Computed values

platinum digermanide [Pnnm, no. 58], (010) surface plane, 15.5 Å thick film; PBEsol; mean distance to the closest neighbouring atom: 2.480 Å; slab thickness d between the centres of the outermost atoms: 13.87 Å; minimum distance between any two atoms: 2.442 Å
GeSb2SeTe3 [R3m]; rev-vdW-DF2; formation enthalpy: -0.13 eV atom⁻¹
zinc-blende GaP [F-43m]; PET-MAD-S 1.6 (machine-learned potential); incompressibility: 78 GPa; vs measured: bulk modulus = 87.4 GPa (zincblende, EXAFS)
ordered Sn0.75Ge0.25O2 [Pmmm, no. 47], Vac_Sn^0 (site 1 of 3), pure-element reservoirs, 24-atom supercell; PBEsol; defect formation energy: 12.29 eV